{"compound": "Sc2GaAlO6", "space_group": "P21/c", "system": "(10-2) surface", "method": "r2SCAN", "surface energy [J/m2]": 1.6}
{"compound": "TaCoNi2", "space_group": "I4/mmm", "system": "(114) surface", "method": "r2SCAN", "surface energy [J/m2]": 2.9}
{"compound": "Co3Si", "space_group": "Pmmm", "system": "(010) surface", "method": "r2SCAN", "surface energy [J/m2]": 2.5}
{"compound": "BaLaAlO4", "space_group": "P212121", "system": "(101) surface", "method": "r2SCAN", "surface energy [J/m2]": 1.1}
{"compound": "CaIn2As2", "space_group": "P63/mmc", "system": "(10-11) surface", "method": "r²SCAN+rVV10", "remark": "may be polar", "surface energy [J/m2]": 0.9}
{"compound": "Ca2Cu2Zn", "space_group": "Immm", "system": "(100) surface", "method": "PBEsol", "surface energy [J/m2]": 0.7}
{"compound": "Ta6NiOs", "space_group": "Pm-3", "system": "(211) surface, no spin", "method": "r2SCAN", "surface energy [J/m2]": 3.0}
{"compound": "RbGaSe2", "space_group": "I4/mcm", "system": "(100) surface", "method": "r2SCAN", "surface energy [J/m2]": 0.2}